Calculated properties

## HfWN₂ in P6̄m2
BLYP+SOC results
N(E) within ~0.2 eV of EF: 0.187 states/eV per atom
Fermi velocity averaged over the Fermi surface: 2.381 10⁵ m/s